Ga₆NiSr (space group P4/mmm, No. 123) by MACE-MPA-0 (machine-learned potential) => polycrystalline shear modulus in the Voigt-Reuss-Hill approximation 32.66 GPa, Hill Young's modulus EH 83.06 GPa, elastic modulus C11 103.4 GPa, elastic modulus C12 28.39 GPa, elastic modulus C13 41.88 GPa, elastic modulus C33 118.1 GPa
Hg₂Pb₄Se₃Te₃ (space group Cm, No. 8), at 1.5 GPa by PBEsol => volume per atom 28.0 A^3/atom
ordered Rb₀.₄Na₀.₆Br (space group C2/m, No. 12) by rSCAN (remark: doubtful: it includes the strain energy of another functional's geometry) => enthalpy of formation -1.93 eV atom⁻¹
Au₂In₄Sn (space group I4mm, No. 107), uniaxial strain ε = -2.4% along [001] by r²SCAN => volume per atom 23.3 A^3/atom
Li2NbF6 (space group P-31m) by WC => DOS near EF (about ±0.2 eV) 1.528 states/eV per atom, polycrystalline shear modulus in the Voigt-Reuss-Hill approximation 34.27 GPa, Hill Young's modulus EH 85.90 GPa, elastic modulus C11 91.99 GPa, elastic modulus C12 30.49 GPa, elastic modulus C13 44.17 GPa
Cu₈Ge (space group I4/mmm, No. 139) by PBEsol => DOS near EF (about ±0.2 eV) 0.290 states/eV per atom
Co₃Ge₃MoSi (space group P1, No. 1), at 2.5 GPa by BEEF-vdW => volume per atom 13.0 A^3/atom
GeSc₄Se₂Sn (space group P2/m, No. 10) by AM05 => DOS near EF (about ±0.2 eV) 0.304 states/eV per atom
Rb3Cs3Cd6AsP5 (space group P31m) by PBEsol => calculated smallest direct gap 0.203 eV
Al₄As₇GaIn₃Sb (space group Pm, No. 6), biaxially strained by +1.2% in the (100) plane by r²SCAN => volume per atom 26.0 A^3/atom
As₂Fe₂O₇ (space group P2₁/c, No. 14) by PBEsol => volume per atom 12.2 A^3/atom
Al₂Ge₂KNa (space group P4mm, No. 99), at 4 GPa by r²SCAN (remark: without LO-TO splitting) => highest-frequency Γ mode without LO–TO splitting 359 cm⁻¹